An N atom (bonded to 3 F) of gaseous nitrogen trifluoride (NF3) (isolated molecule) was studied in RPBE ΔSCF on r2SCAN+rVV10 geometries, where its N 1s binding energy (referenced to the vacuum level, calibrated to one measured line) equals 413.88 eV and its N 1s binding energy shift relative to N bonded to 3 H in gas-phase NH<sub>3</sub> equals 8.36 eV.

A surface N atom (bonded to 2 Si, and to Si of the adsorbate; 1.3 Å below the adsorbate-free surface's top heavy atom) beside the adsorbed product of the step N-H* + N-SiCl3* → (N)2SiCl2* + HCl (earlier: SiCl4 binds at N-H and loses Cl as HCl) on NH<sub>2</sub>- and NH-covered beta-phase Si<sub>3</sub>N<sub>4</sub>(0001) (6.0 and 6.0 per nm², respectively) (θ = 0.67 nm⁻²) was studied in HSE06 ΔSCF on r2SCAN+rVV10 geometries (remark: its lab check passed, but had no case like this; the product may have lower forms), where its N 1s BE (vs. E<sub>vac</sub> of the adsorbate-free surface, one-point calibration to experiment) equals 401.49 eV and its N 1s CLS relative to the substrate component equals 1.05 eV.

Within RPBE ΔSCF on r2SCAN+rVV10 geometries, an N atom (bonded to 3 C, and to Mo of the surface; one of 2 alike) of intact adsorbed 1,3-dimethylimidazol-2-ylidene on bare Mo(110) slab (θ = 0.89 nm⁻²) (remark: its lab check passed, but had no case like this) is found to have a N 1s core-electron binding energy (CEBE) from E<sub>F</sub> on a scale anchored to one measured line of 400.13 eV.

An N atom (in C3H10NSi; bonded to H and Si, and to Hf of the surface) of reacted SiMe3(NHSiMe3) (split into C3H9Si (on O) and C3H10NSi (on Hf)) on clean m-HfO<sub>2</sub>(-111) (θ = 0.76 nm⁻²) was studied in HSE06 ΔSCF on r2SCAN+rVV10 geometries (remark: its lab check passed, but had no case like this; other products may be lower), where its N 1s BE (vs. E<sub>vac</sub> of the adsorbate-free surface, one-point calibration to experiment) equals 401.70 eV.